Task: estimate the LDA result for neutral antisite Ni on the Si sublattice (4-fold site) in CoNiSi4 (space group R-3m) (24-atom host supercell).
Answer: mean radial shift ⟨Δr⟩ of the defect's first neighbours (negative if inward) 0.064 Å and largest displacement of a host atom 0.076 Å

Q: What does r²SCAN give for a neutral Pd vacancy (site 1 of 2) in TiNi3-type ThPd3 (space group P63/mmc) (32-atom cell)?
A: The mean radial shift ⟨Δr⟩ of the defect's first neighbours (negative if inward) is -0.016 Å and the largest displacement of a host atom is 0.135 Å.

Task: estimate the PBE result for a neutral Ge vacancy (site 2 of 2) in HfZrGe2O8 (space group I-4) (24-atom cell).
Answer: mean radial shift ⟨Δr⟩ of the defect's first neighbours (negative if inward) 0.179 Å and largest displacement of a host atom 0.193 Å

Q: What does PBE give for neutral antisite In on the Al sublattice (site 2 of 2) in InGaAl2Se6 (space group R3) (40-atom host supercell)?
A: The mean radial shift ⟨Δr⟩ of the defect's first neighbours (negative if inward) is 0.139 Å and the largest displacement of a host atom is 0.173 Å.

Q: What does PBEsol give for a neutral N-site vacancy in In3NPAs (space group Imm2) (30-atom host supercell)?
A: The mean radial shift ⟨Δr⟩ of the defect's first neighbours (negative if inward) is 0.049 Å and the largest displacement of a host atom is 0.266 Å.

Task: estimate the PBEsol result for a neutral Al-site vacancy in AlCu2GaO4 (space group P-3m1) (32-atom host supercell).
Answer: mean radial shift ⟨Δr⟩ of the defect's first neighbours (negative if inward) 0.157 Å and largest displacement of a host atom 0.159 Å

Task: estimate the PBEsol result for a neutral Na-site vacancy (next to 6 Li, 3 Se and 1 Te) in Na2Li2TeSe (space group R3m) (24-atom host supercell).
Answer: mean radial shift ⟨Δr⟩ of the defect's first neighbours (negative if inward) -0.202 Å and largest displacement of a host atom 0.597 Å

Task: estimate the PBEsol result for a neutral In-site vacancy (site 2 of 2) in In2Al2P3As (space group Cm) ((001) biaxial strain ε = +0.5% (indexed on the ordered crystal's axes), 48 atoms per cell).
Answer: mean radial shift ⟨Δr⟩ of the defect's first neighbours (negative if inward) -0.207 Å and largest displacement of a host atom 0.384 Å

Q: What does r²SCAN give for neutral antisite Sc on the Y sublattice (site 1 of 3) in Y6ScGaN8 (space group C2/m) (32-atom host supercell)?
A: The mean radial shift ⟨Δr⟩ of the defect's first neighbours (negative if inward) is -0.087 Å and the largest displacement of a host atom is 0.459 Å.

Q: What does r²SCAN give for a neutral O-site vacancy (next to 1 Mg and 3 Zr) in Mg2Zr3O8 (space group P6_3mc) (26-atom host supercell)?
A: The mean radial shift ⟨Δr⟩ of the defect's first neighbours (negative if inward) is -0.022 Å and the largest displacement of a host atom is 0.136 Å.

Task: estimate the PBE result for neutral antisite C on the Si sublattice (site 2 of 4) in TiSiC2 (space group P3m1) (48-atom host supercell).
Answer: mean radial shift ⟨Δr⟩ of the defect's first neighbours (negative if inward) -0.252 Å and largest displacement of a host atom 0.271 Å

Task: estimate the PBE result for a neutral Al-site vacancy in ScGa2AlO6 (space group R3) (40-atom host supercell).
Answer: mean radial shift ⟨Δr⟩ of the defect's first neighbours (negative if inward) 0.231 Å and largest displacement of a host atom 0.266 Å

Task: estimate the PBEsol result for a neutral Ti-site vacancy in HfTiSi2 (space group Pmn2_1) (32-atom host supercell).
Answer: mean radial shift ⟨Δr⟩ of the defect's first neighbours (negative if inward) -0.080 Å and largest displacement of a host atom 0.128 Å

Task: estimate the PBE result for a neutral I-site vacancy in TlI (space group I4/mmm) ((001)-oriented, in-plane biaxial strain of +1%, supercell size 32 atoms).
Answer: mean radial shift ⟨Δr⟩ of the defect's first neighbours (negative if inward) 0.112 Å and largest displacement of a host atom 0.121 Å

Q: What does PBE give for a neutral Si vacancy (site 2 of 5) in W3GeSi5 (space group Cm) (27-atom cell)?
A: The mean radial shift ⟨Δr⟩ of the defect's first neighbours (negative if inward) is -0.031 Å and the largest displacement of a host atom is 0.139 Å.

Q: What does PBEsol give for a neutral Si-on-Co antisite in fluorite-type CoSi2 (space group Fm-3m) (24-atom cell)?
A: The mean radial shift ⟨Δr⟩ of the defect's first neighbours (negative if inward) is 0.144 Å and the largest displacement of a host atom is 0.144 Å.